DFT results

According to r²SCAN with semicore states, an In atom (bonded to 5 O at 2.08 to 2.19 Å) in amorphous InGaZnO4 of low density (5.24 g/cm³) (defect-free, quenched sample 6) (remark: such values missed their lab check, which had only other elements; a learned potential made the glass; the sign means little, as η is near 1) has a ¹¹⁵In quadrupole coupling C_Q (eQV_zz/h) of -268 MHz.